Calculated properties

crystal  space group  system  functional  remark  a$_{iso}$(³⁵Cl) [MHz]  b(³⁵Cl) (with A∥ = a + 2b) [MHz]
α-Al$_{2}$O$_{3}$  R$\bar{3}$c  F–Cl defect pair (FO–ClO), charge +1, spin 1/2, about C1 symmetry, nucleus: Cl with 4 Al at 2.17 to 2.30 Å, part of the defect, 3.86 Å from the atom with the most spin  r²SCAN on HSE06 geometries  this charge is never the stable one; the isotropic part lacks core polarization; in a test radical the isotropic part was over 25% off the all-electron value  37.0  1.15